Calculated properties

HSE predicts that Bi on Hf's site in HfO2 [Pca21] (remark: further charges may be stable) has an ε(+1/-1) − E<sub>v</sub> of 1.84 eV and an E<sub>c</sub> − ε(+1/-1) of 4.24 eV.
r2SCAN with HSE06 band edges predicts that an Ag monovacancy in silver(I) carbonate [No. 11] has an ε(0/-1) − E<sub>v</sub> of 0.11 eV and an E<sub>c</sub> − ε(0/-1) of 1.77 eV.
r2SCAN with HSE06 band edges gives C replacing P in Mg<sub>2</sub>ZnP<sub>2</sub> [No. 156] (crystallographic site 1c: x/a = 2/3, y/b = 1/3, z/c = 0.13) an ε(0/-1) − E<sub>v</sub> of 0.01 eV and an E<sub>c</sub> − ε(0/-1) of 1.64 eV.
r2SCAN with HSE06 band edges predicts that Mn replacing Sn in Sr<sub>6</sub>SnO<sub>8</sub> [No. 225] (remark: further charges may be stable) has an ε(+2/+1) − E<sub>v</sub> of 0.40 eV, an E<sub>c</sub> − ε(+2/+1) of 3.56 eV, an ε(+1/0) − E<sub>v</sub> of 0.77 eV and an E<sub>c</sub> − ε(+1/0) of 3.20 eV.
r²SCAN gives the B–C complex (B<sub>Si</sub>–C<sub>N</sub>) in β-silicon nitride an ε(+2/+1) − E<sub>v</sub> of -0.55 eV, an ε(+1/0) − E<sub>v</sub> of 0.56 eV, an ε(0/-1) − E<sub>v</sub> of 0.92 eV and an ε(-1/-2) − E<sub>v</sub> of 2.56 eV.
r2SCAN+rVV10 with HSE06 band edges gives O replacing As in GeSi<sub>2</sub>As<sub>3</sub> [No. 12] (Wyckoff site 4i, x = 0.33, y = 0, z = 0.33) an ε(+1/-1) − E<sub>v</sub> of 0.23 eV and an E<sub>c</sub> − ε(+1/-1) of 1.02 eV.
r2SCAN+rVV10 with HSE06 band edges gives La on Ca's site in CaAgBi [P63mc] an ε(+1/0) − E<sub>v</sub> of 0.12 eV and an E<sub>c</sub> − ε(+1/0) of 0.00 eV.
HSE gives a Te antisite on the O site in Ba<sub>2</sub>OTe [No. 129] an ε(+2/0) − E<sub>v</sub> of 1.19 eV and an E<sub>c</sub> − ε(+2/0) of 1.41 eV.
DD-RSH-CAM predicts that a Sr monovacancy in Sr<sub>2</sub>Sc<sub>2</sub>(B<sub>2</sub>O<sub>5</sub>)(BO<sub>3</sub>)<sub>2</sub> [No. 2] has an ε(0/-1) − E<sub>v</sub> of 1.62 eV, an E<sub>c</sub> − ε(0/-1) of 7.08 eV, an ε(-1/-2) − E<sub>v</sub> of 2.88 eV and an E<sub>c</sub> − ε(-1/-2) of 5.83 eV.
r2SCAN with HSE06 band edges predicts that H in an interstitial position in rubidium zirconium phosphate [No. 167] has an ε(+1/-1) − E<sub>v</sub> of 4.30 eV and an E<sub>c</sub> − ε(+1/-1) of 2.02 eV.
HSE predicts that Ag on Si's site next to interstitial H in diamond cubic Si [Fd-3m] has an ε(+1/0) − E<sub>v</sub> of 0.20 eV, an E<sub>c</sub> − ε(+1/0) of 0.95 eV, an ε(0/-1) − E<sub>v</sub> of 0.74 eV and an E<sub>c</sub> − ε(0/-1) of 0.40 eV.
r2SCAN with HSE06 band edges predicts that P replacing S in strontium trisulfide [No. 113] (2c site (0, 0.5, 0.19)) (remark: further charges may be stable) has an ε(0/-1) − E<sub>v</sub> of 1.09 eV and an E<sub>c</sub> − ε(0/-1) of 1.50 eV.